UppASD on a fit to orders in HSE06 predicts that LiMnSb (P4/nmm) has a T_N used for spin dynamics of 444 K, a maximum spin-wave frequency at 300 K of 25.8 THz and a magnon linewidth at the top of the spin-wave spectrum (300 K) of 2.0 THz.
UppASD on a fit to orders in HSE06 gives CaCrSb (Pnma) a T_N used for spin dynamics of 290 K.
UppASD on a fit to orders in HSE06 predicts that FeOsO4 (P-421m) has a T_N used for spin dynamics of 879 K, a maximum spin-wave frequency at 300 K of 41.1 THz and a magnon linewidth at the top of the spin-wave spectrum (300 K) of 1.9 THz.
UppASD on a fit to orders in HSE06 gives KMnSb (P4/nmm) a T_N used for spin dynamics of 325 K and a magnon linewidth at the top of the spin-wave spectrum (300 K) of 2.5 THz.